Simulation summary

When the (100) face of Au-In compound AuIn2 in P4/nmm (5.3 Å slab) is calculated with GGA-PBEsol (remark: doubtful: it includes the strain energy of another functional's geometry), the surface energy per unit area is 0.77 J m⁻².
We ran GGA-PBE on LuNi2Ge2 in I4/mmm and found that its a is 4.031 Å, its lattice constant c is 9.770 Å, its theoretical density is 9.156 g cm⁻³, its average nearest-neighbor distance is 2.499 Å and its smallest interatomic separation is 2.346 Å.
We ran PET-OMat-S (machine-learned potential) on In2NP in P3m1 and found that its volume per atom is 21.0 Å3/atom.
We ran MACE-MPA-0 (machine-learned potential) on the Be-Zn compound BeZn in R-3m and found that its mixing enthalpy (reference states: Be and Zn, both in space group P63/mmc) is 95.30 meV per atom.
We ran PBE+D3(BJ) on a sheet of Bi2Sb2As3Br3 in Cm (1L) and found that its E_form is -0.18 eV/atom.
When W3CrMo2N6 (tungsten chromium molybdenum nitride) in R3 is calculated with GGA-PBEsol, the density of electronic states g(E) within roughly 0.4 eV on either side of the Fermi level is 0.537 states/eV per atom.
When the (001) face of Ta2NbC3 (tantalum niobium carbide) in I4/mmm (13.5 Å slab) is calculated with GGA-PBEsol, the density of electronic states g(E) within roughly 0.2 eV on either side of the Fermi level is 0.301 states/eV per atom.
We ran GGA-PBEsol on Lu2AlGaB8 (lutetium aluminum gallium boride) in Amm2 and found that its polycrystalline shear modulus in the Voigt-Reuss-Hill approximation is 129.6 GPa, its polycrystalline Young's modulus (Hill) is 313.4 GPa, its frequency of the highest optical mode at Γ in the computed cell is 988.0 cm-1, its ΔH_mix relative to LuAlB4 (Cmmm) and LuGaB4 (Cmmm) is 1.185 meV per atom, its polycrystalline Poisson's ratio ν (Hill average) is 0.209 and its longitudinal acoustic velocity (polycrystalline average) is 6.835 km s⁻¹.
We ran PBE0 on Va_F^× in AgHF2 in R-3m (52-site supercell) (remark: doubtful) and found that its theoretical widest band gap in the vicinity of the Fermi level is 1.805 eV.
We ran PBE+D3(BJ) on a sheet of MgSn3O4 (magnesium tin oxide) in Cm (1L) and found that its average nearest-neighbor distance is 2.106 Å, its vertical height h between the lowest and highest atoms is 8.361 Å, its a is 4.324 Å and its b-axis length is 5.241 Å.
When B_Si (site 1 of 2) in SnSi3O8 in Cmmm (sublattice concentration 1/6) is calculated with GGA-PBEsol, the net spin magnetic moment per cell is 0.952 μ_B and the maximum local spin moment is 0.278 μ_B.
When cuprostibite (Cu2Sb) is calculated with r²SCAN, the a is 4.001 Å and the lattice constant c is 6.056 Å. In experiments on it, a = 3.99, c = 6.09 Å (Cu2Sb type).
We ran GGA-PBEsol on the (110) face of BiNbTe4 (bismuth niobium telluride) in Imma (11.4 Å slab) and found that its average nearest-neighbor distance is 2.764 Å, its slab thickness d between the centres of the outermost atoms is 9.113 Å and its smallest interatomic separation is 2.614 Å.
When a neutral Li interstitial in rock-salt YN in Fm-3m (32-atom cell, Y-rich) is calculated with GGA-PBE, the E_form is 2.05 eV.
When Pt2GeSi in P21/m is calculated with GGA-PBE, the E_form is -0.56 eV/atom.
When Sc2AlN3 (scandium aluminum nitride) in C2/m is calculated with GGA-PBEsol, the average distance d_avg from Al to the 6 nearest atoms is 2.143 Å.